DFT results

When PbMgLu (space group I4/mmm) is calculated with DFT (r2SCAN), the formation energy is -0.44 eV/atom.
We ran DFT (r2SCAN) on Be2PbGeSb4 (space group I-4) and found that its formation energy is 0.04 eV/atom.
When MnMgBi<sub>2</sub>O<sub>6</sub> (space group P2<sub>1</sub>/c) is calculated with r2SCAN+U, the formation energy is -1.87 eV/atom.
When Ca<sub>2</sub>SrSi<sub>6</sub> (space group C2/m) is calculated with DFT (r2SCAN), the formation energy is -0.41 eV/atom.
When InCd<sub>2</sub>CuS<sub>4</sub> (space group Cm) is calculated with hybrid DFT (HSE06), the formation energy is -0.68 eV/atom.
We ran DFT (PBEsol) on In<sub>4</sub>Zr<sub>3</sub>Li (space group I4/mmm) and found that its formation energy is -0.36 eV/atom.
When Pd<sub>9</sub>Mn<sub>2</sub>Sb (space group P4/mmm) is calculated with DFT (r2SCAN), the formation energy is -0.37 eV/atom.
We ran DFT (r2SCAN) on Ba3Sr4O7 (space group Immm) and found that its formation energy is -2.85 eV/atom.
We ran r2SCAN+U on Li2Mn3Si2O8 (space group P1) and found that its formation energy is -2.53 eV/atom.
When AlInCu<sub>2</sub>Te<sub>4</sub> (space group I-4) is calculated with DFT (r2SCAN), the formation energy is -0.39 eV/atom.
When MgMnTe2 (space group P-4m2) is calculated with DFT (r2SCAN), the formation energy is -0.82 eV/atom.
We ran r2SCANh on Ca3Al2Ge3O12 (space group Ia-3d) and found that its formation energy is -2.80 eV/atom.
When Ag<sub>2</sub>S (space group Cmcm) is calculated with r2SCAN+rVV10, the formation energy is -0.11 eV/atom. Measurements on Ag2S (β, acanthite, P21/c) find a formation enthalpy of -7.6 kcal/mol.
When AgIn3Sb2Te2 (space group P-4m2) is calculated with HSE06+D3, the formation energy is -0.20 eV/atom.
When wurtzstannite ZnCu<sub>2</sub>GeS<sub>4</sub> is calculated with DFT (r2SCAN), the formation energy is -0.56 eV/atom.
When TiPb<sub>4</sub>O<sub>6</sub> (space group Cc) is calculated with DFT (r2SCAN), the formation energy is -1.74 eV/atom.